Computed values

rhombohedral MgTiSn(PO4)3 [No. 161] by r2SCAN+U => magnitude of e²qQ/h at the Ti site 55.0 MHz, highest ν_NQR(Ti) 11.8 MHz, electric field gradient V_zz at Sn 0.65 ×10²¹ V/m², Sn quadrupolar asymmetry parameter η_Q 0.00, electric field gradient V_zz at P 1.93 ×10²¹ V/m², P quadrupolar asymmetry parameter η_Q 0.70
tetragonal Li2Ti2Pt2GaAl [No. 115] by r2SCAN meta-GGA => magnitude of e²qQ/h at the Ga site 1.32 MHz, highest ν_NQR(Ga) 0.662 MHz, electric field gradient V_zz at Al -0.096 ×10²¹ V/m², Al quadrupolar asymmetry parameter η_Q 0.00, magnitude of e²qQ/h at the Al site 0.339 MHz, highest ν_NQR(Al) 0.102 MHz